First-principles data

- the gas-phase insertion Ta(CH3)3Cl2 + SiF2 → Ta(SiClF2)(CH3)3Cl: collision-limit rate theory on PBE0-D3(BJ)//ωB97X-D3(BJ) (remark: the same calculation in ωB97M-V missed its lab check on rates; no saddle was found, and the real rate may be far lower; may be far slower at low pressure) common logarithm of an upper bound on the second-order rate coefficient in cm³ molecule⁻¹ s⁻¹ at 100 °C in the infinite-pressure limit -9.5, common logarithm of an upper bound on the second-order rate coefficient in cm³ molecule⁻¹ s⁻¹ at 200 °C in the infinite-pressure limit -9.5, common logarithm of an upper bound on the second-order rate coefficient in cm³ molecule⁻¹ s⁻¹ at 300 °C in the infinite-pressure limit -9.4, common logarithm of an upper bound on the second-order rate coefficient in cm³ molecule⁻¹ s⁻¹ at 400 °C in the infinite-pressure limit -9.4
- amorphous InGaZnO_x (In/Ga/Zn molar ratio 1/4/1), O atom (neighbours Ga at 1.85 Å (which has 4 O), In at 2.06 Å (4 O), Zn at 2.06 Å (4 O); 3.37 Å from the defect) at an O vacancy (charge +2; the missing O was bonded to 1 In, 1 Ga and 1 Zn; nearest metals Ga at 2.0 Å, Zn at 2.3 Å, In at 2.8 Å, Ga at 3.1 Å and Zn at 3.1 Å): LAK with a full core hole on r2SCAN geometries (remark: such values missed their lab check; a learned potential made the glass; includes a lasting rearrangement of the glass) O K-edge onset energy relative to that of the same atom in the defect-free cell -0.05 eV, shift of the intensity-weighted mean energy of the O K-edge absorption vs. the same atom with the defect absent -0.42 eV
- baddeleyite-type HfO2, copper–silicon defect pair (Cu_{i}–Si_{Hf}), charge 0, C1 symmetry, local vibrational mode: the highest of 2: RPBE at r2SCAN's lattice (remark: its lab check passed, but had no case like this) ω_harm 922 cm⁻¹
- MgCl2(10-14) surface, reaction Mg* + 2 Cl* + 2 Hacnac(g) → Mg vacancy + Mg(acnac)2(g) + 2 HCl(g) (acnac = 4-iminopent-2-en-2-olate) at a top Mg atom (originally bonded to 5 Cl), 1.56 nm² supercell: rev-vdW-DF2//r2SCAN+rVV10 (remark: r2SCAN+rVV10 missed its lab check on which materials etch) overall reaction energy per atom removed 2.60 eV
- a-In-Ga-O (cation ratio In:Ga = 1:5), In atom (with a share of the trapped electrons; neighbours O at 2.11, 2.18, 2.22 and 2.47 Å; nearest metal Ga at 2.68 Å; 3.66 Å from the defect) at interstitial H (charge -1; as a hydroxyl; nearest metals Ga at 2.2 Å, Ga at 2.3 Å, Ga at 2.3 Å, Ga at 2.6 Å and Ga at 2.7 Å): r²SCAN (remark: a learned potential made the glass; metals trap two of the electrons, and in HSE06 such forms are almost never as stable as charge +1; includes a lasting rearrangement of the glass) excess s-electron population in the atomic sphere over that of the same atom in the absence of the defect 0.17
- RhAl (CsCl prototype), Σ3 (112)[1-10] symmetric tilt grain boundary, Cl on Al site, Al-site substitution at the site of greatest compression, GB area per solute 0.87 nm²: r²SCAN (remark: not checked against measurements) segregation energy relative to a substitutional site in bulk RhAl (negative = favorable segregation) 0.00 eV
- C (Fd-3m), Be on C's site next to Ge on C's site, charge 0, atom: Be with 6 C at 1.62 to 1.97 Å and 1 Ge at 1.98 Å, part of the defect: r2SCAN ΔSCF (remark: such values missed their lab check, which had only other elements; one k-point can split like atoms by about 0.3 eV; functionals differ on Be's initial-state shifts) initial-state component of the Be 1s XPS chemical shift, referenced to beryllium substituting for carbon in the -2 charge state 6.34 eV, core-hole screening contribution to the Be 1s binding-energy shift with respect to substitutional Be_C with charge -2 -0.01 eV
- the second transition state in the aqueous cleavage of the Si-C bond of Si(OH)3-CH3 (a cluster model of a low-k organosilicate) by F⁻, 4 further explicit waters, etchant at 1 mol/L, associative path; at this point: Si-C breaks and H transfer: B3LYP-D4/C-PCM internuclear distance of the scissile Si–C bond to the leaving group 2.504 Å, absolute value of the imaginary frequency 1271 cm⁻¹
- the reaction Al(CH3CH(CH2)CH3)2* + NiCl2* → Al(CH3CH(CH2)CH3)2Cl* + NiCl* on Al-terminated NiAl(100): harmonic transition-state theory on r2SCAN+rVV10//rev-vdW-DF2 (remark: the same calculation in rev-vdW-DF2 missed its lab check on barriers) log10 k_fwd (s⁻¹ per site, unit coverages) at 200 °C 5.4, log10 k_fwd (s⁻¹ per site, unit coverages) at 300 °C 6.7, log10 k_fwd (s⁻¹ per site, unit coverages) at 400 °C 7.6, common logarithm of the rate constant of the back reaction in s⁻¹ per site, at 300 °C and unit coverages 8.1
- bare (110)-oriented GaAs substrate, etch step *GaF + HF(g) → *GaF-F + H (on 1 As) (HF splitting its H-F bond; once the site has reacted with 1 HF), cell area 1.35 nm²: HSE06-D3(BJ)//r2SCAN+rVV10 (remark: not checked against measurements; a higher saddle may lie on the way; the saddle covers only a later part of the step) activation energy from the adsorbed state 0.90 eV, saddle-point energy relative to the separated-reactant asymptote 0.05 eV
- the Si vacancy on Si/W-terminated C11b WSi2(103), ideal cut: RPBE + transition-state theory with r2SCAN vibrations (remark: the same calculation in r2SCAN missed its lab check on pure metals' adatoms; this ideal face wouldn't be stable in equilibrium; may not be converged with the cell's size) common logarithm of the surface mass-transport product δD (cm³/s) for diffusion along [010] in stoichiometric material at 100 °C -37.9, common logarithm of the surface mass-transport product δD (cm³/s) for diffusion along [010] in stoichiometric material at 300 °C -28.4, common logarithm of the surface mass-transport product δD (cm³/s) for diffusion along [010] in stoichiometric material at 400 °C -25.7
- ordered Ga0.25Al0.75P (#215), palladium substitutional on gallium (PdGa), ordered alloy: G0W0@r2SCAN + r2SCAN relaxation energies (remark: less sure for a partly filled d or f shell; a charge may not be stable; a doubtful quasiparticle; not converged with the cell's size; not checked against measurements) double donor level (+2/+1) above E_v 0.23 eV
- bare (111)-oriented copper surface, C atom (bonded to 3 H and C) of intact adsorbed BuPO3H2, surface concentration Γ = 0.67 nm⁻²: r2SCAN ΔSCF on r2SCAN+rVV10 geometries (remark: its lab check passed, but had no case like this) C 1s BE (vs. E_F, one-point calibration to experiment) 284.52 eV
- reaction Ir(hfac)(CO)2* → Ir(CO)2* + hfac* on Ir(111) precovered with 5.6 CO per nm², 1.61 nm² cell, hfac: hexafluoroacetylacetonate: harmonic transition-state theory on RPBE//rev-vdW-DF2 (remark: DFT didn't follow the whole path; may be too fast, as any rise to the separated fragments isn't counted) common logarithm of the reaction probability per surface collision from the gas phase at 300 °C, layer blocking not included -34.5
- HF-mediated Si–O bond scission in the SiO2 model cluster Si(OH)2F-OSi(OH)3 in water, 1 M etchant, no further explicit water, associative path: PBE0-D3(BJ)/SMD//B3LYP-D4 (remark: this method missed its lab check) ΔG of the reactant complex vs. separated reactants (25 °C) -0.6 kJ/mol, Gibbs free energy difference ΔG at 25 °C of transition state 1 (Si-F formation accompanied by H transfer) with respect to the sum of the isolated reactants 91.7 kJ/mol, G(adduct intermediate) − G(separated reactants) at 25 °C 3.0 kJ/mol, ΔG‡ of the second TS (Si–O scission with H transfer, 25 °C) measured from the separated reactants 91.3 kJ/mol, relative free energy of the product complex (PC) at 25 °C, with the sum of the isolated reactants set to zero -10.5 kJ/mol
- a-In-Ga-O (cation ratio In:Ga = 1:2), O atom (bonded to 1 In and 3 Ga; to 1 In and 2 Ga without the defect; 3.81 Å from the defect) at an O vacancy (charge +2; the missing O was bonded to 3 In and 1 Ga; nearest metals Ga at 2.3 Å, In at 2.3 Å, In at 2.4 Å, In at 2.7 Å and Ga at 2.9 Å): r²SCAN (remark: such values missed their lab check; a learned potential made the glass; the sign means little, as η is near 1) C_Q(¹⁷O) 3.12 MHz, EFG asymmetry parameter η 0.94
- O vacancy near the HfO2-on-Si(001) interface after H addition to the defect, d = 1.1 Å from interface 1 (upper Si(001)/a-HfO2 interface) into amorphous HfO2: HSE (remark: one site in one model) net spin moment of the cell at charge +1 0.00 μB, H–Si bond length, the shortest bond of the H atom, in charge state +1 1.553 Å, q_IAO(H), charge state +1 -0.24 e
- RP-phase Ca4Zr3O10, (001) film at +2% biaxial strain, space group Pc, the ideal Ruddlesden-Popper cell's axes a ≤ b: PBEsol on r2SCAN+rVV10 geometries (remark: not checked against measurements; the Ruddlesden-Popper cell can't hold tilts that may lower it) mean Born dynamical charge of calcium in the a direction 2.39 e, ⟨Z*_bb⟩ of Ca 2.39 e, mean cc component of the Born effective charge tensor of Ca 2.48 e, mean Born dynamical charge of zirconium in the a direction 5.66 e, ⟨Z*_bb⟩ of Zr 5.66 e, mean cc component of the Born effective charge tensor of Zr 5.32 e
- Si dangling bond back-bonded to one Ge, one O and one Si near the interface of HfO2/SiO2 on Si0.5Ge0.5(001) pseudomorphically strained to Si, 0.4 Å into the Si0.5Ge0.5 from interface 4, the lower (001) face of Si0.5Ge0.5 against SiO2, total charge 0, reaction: Si• + H2O → Si-OH + H: r²SCAN (remark: one path at one site in one model; the released atom ends up bonded, not free; more than one step, with one saddle converged; not checked against measurements) TS energy referenced to the separated reactants, neutral dangling bond and gas-phase H2O 0.01 eV
- step SiH3Cl* → SiH3* + Cl* on Cl-precovered CoSi(100) (Co/Si termination, 8.5 Cl nm⁻²), supercell area of 1.17 nm²: harmonic transition-state theory on optB88-vdW//rev-vdW-DF2 (remark: the same calculation in rev-vdW-DF2 missed its lab check on clean surfaces' barriers; the surface itself rearranges; the layer rearranges into a higher form than its reference, and a lower one may exist; the saddle has no imaginary mode on a rigid slab) common logarithm of the rate constant of the back reaction in s⁻¹ per site, at 300 °C and unit coverages -5.1
- bare anatase TiO2(101) slab, ordered monolayer of the thiol C6H5F9S (R-SH → RS* + H*, R = 1H,1H,2H,2H-perfluorohexyl, H* on a surface anion): BEEF-vdW on rev-vdW-DF2 geometries (remark: this kind of calculation missed its lab check; at one density or more, protons moved, so the layer isn't quite the equation's product) surface density that minimises the energy per adsorbed molecule (2.07, 2.58 and 3.45 compared) 2.58 molecules/nm²
- gas-phase protolysis Cu(P(CH3)3)(acac) + CH3OH → Cu(P(CH3)3)(CH3O) + Hacac, Hacac: acetylacetone (enol), acac: acetylacetonate: collision-limit rate theory on PBE0-D3(BJ)//ωB97X-D3(BJ) (remark: the same calculation in ωB97M-V missed its lab check on rates; no saddle was found, and the real rate may be far lower) common logarithm of an upper bound on the second-order rate coefficient in cm³ molecule⁻¹ s⁻¹ at 100 °C in the infinite-pressure limit -19.3, common logarithm of an upper bound on the second-order rate coefficient in cm³ molecule⁻¹ s⁻¹ at 200 °C in the infinite-pressure limit -17.0, common logarithm of an upper bound on the second-order rate coefficient in cm³ molecule⁻¹ s⁻¹ at 300 °C in the infinite-pressure limit -15.4, common logarithm of an upper bound on the second-order rate coefficient in cm³ molecule⁻¹ s⁻¹ at 400 °C in the infinite-pressure limit -14.3
- hydroxylated hexagonal La2O3(0001), with 10.0 OH per nm², band of the Hf-O stretch of OH bonded to Hf and La (one mode per cell) at the reacting site after the step O-H* + O-HfCl3* → (O)2HfCl2* + HCl (earlier: HfCl4 binds at O-H and loses Cl as HCl), 1.2 nm² cell: r2SCAN+rVV10 (remark: such values missed their lab check in r2SCAN+rVV10; one of several forms of this termination; the product may have lower forms) harmonic vibrational wavenumber ν̃ 445 cm⁻¹
- α-Al2O3, interstitial tantalum atom (Ta_{i}), N↑ − N↓ equivalent to 1 μB at q = +4 and 0 μB at q = +3: r²SCAN (remark: the same atoms are lower as another defect; an unsure charge correction; one vibration describes it poorly; such barriers missed their lab check, and real ones can be far lower) ΔE_b for electron capture, q = +4 (classical, from potential energy curves along the configuration coordinate) 1.34 eV, electron capture barrier from Marcus theory (initial charge state +4) 0.77 eV, classical hole trapping barrier from configuration-coordinate potential energy curves, defect charge +3 before capture 0.82 eV, Marcus-theory energy barrier to hole capture, initial charge +3 0.13 eV
- reaction Ru(acac)2* → Ru(acac)* + acac* on Al/Ru-terminated RuAl(110), acac: acetylacetonate: RPBE//rev-vdW-DF2 (remark: this method puts whole depositions too far uphill) ΔE_rxn (species adsorbed separately) -0.28 eV
- tetragonal SrTiO3, silver substitutional on titanium (AgTi), charge 0, spin 1/2, about C1 symmetry, nucleus: O with 1 Ag at 1.97 Å, 1 Ti at 2.02 Å and 3 Sr at 2.59 to 2.83 Å, 1.97 Å from the atom with the most spin: r2SCAN on HSE06 geometries (remark: this charge is never the stable one; some of the distortion may be the host's own; in a test radical the isotropic part was over 25% off the all-electron value) isotropic ¹⁷O hyperfine constant A_iso -15.9 MHz, ¹⁷O dipolar hyperfine coupling T (A∥ = a_iso + 2T) -6.58 MHz
- Q³ α-cristobalite SiO2(101) surface (4.9 SiOH nm⁻²), band of the Si-O stretch of OH bonded to Si (3 modes per cell) at the reacting site after the step O-HfCl3* + MeNH2 → O-HfCl2(NHMe)* + HCl (earlier: HfCl4 binds at O-H and loses Cl as HCl), 1.6 nm² surface cell: r2SCAN+rVV10 (remark: such values missed their lab check in r2SCAN+rVV10; the product may have lower forms) intensity-weighted harmonic frequency ΣI_iω_i/ΣI_i 967 cm⁻¹, harmonic frequency with H replaced by D 954 cm⁻¹
- monoclinic ZrO2 (P21/c), C on O's site next to Si on Zr's site, in its lowest form at each charge: r²SCAN (remark: not checked against measurements) triple donor level (+3/+2) above E_v 2.07 eV, d(E_T − E_V)/dp, +3/+2 level -14 meV/GPa, pressure dependence of the (+3/+2) level depth below E_C, d(E_C − E_T)/dP 15 meV/GPa
- wet-etch step in which aqueous F⁻ together with NH4⁺ breaks the Si-Ge bond of Si(GeH3)2(OH)-GeH3 (cluster model for SiGe), 3 extra explicit H2O, [preassociated etchant] = 1 M, associative mechanism: ωB97M-V/C-PCM//B3LYP-D4 (remark: this method missed its lab check; the change with temperature is unreliable; ωB97M-V's barriers for Ge and SiGe are far above those from measured etch rates) log10 of the reaction rate per bond in 1/s from the Eyring equation at 80 °C with the preassociated etchant complex at 1 M 4.4
- reaction of Nb(CH3O)2Cl3 with CH3OH to form Nb(CH3O)3Cl2 and HCl in the gas phase: transition-state theory with Eckart tunneling on ωB97M-V//ωB97X-D3(BJ) (remark: this method missed its lab check on rates) decadic logarithm of the reaction rate constant in cm³ per molecule per second at 100 °C in the high-pressure limit -14.2, decadic logarithm of the reaction rate constant in cm³ per molecule per second at 200 °C in the high-pressure limit -14.3, decadic logarithm of the reaction rate constant in cm³ per molecule per second at 300 °C in the high-pressure limit -14.3, decadic logarithm of the reaction rate constant in cm³ per molecule per second at 400 °C in the high-pressure limit -14.2
- TaSi2 (#180), beryllium diffusion by exchange with a vacancy, occupying the Si lattice site, associated with a missing Si atom: optB86b-vdW on r2SCAN geometries (remark: the same calculation in r2SCAN missed its lab check) extrinsic diffusion activation energy (fixed vacancy concentration) 0.94 eV
- zinc-blende InP (#216), arsenic substitutional on indium (AsIn), charge +1, spin 1/2, about Td symmetry, nucleus: In with 4 P at 2.56 to 2.57 Å, 6.5 Å from the atom with the most spin, mean of 12 alike: r2SCAN on HSE06 geometries (remark: the isotropic part lacks core polarization; in a test radical the isotropic part was over 25% off the all-electron value) isotropic hyperfine coupling constant a_iso for ¹¹⁵In 16.8 MHz, b(¹¹⁵In) (A∥ = a + 2b) 1.05 MHz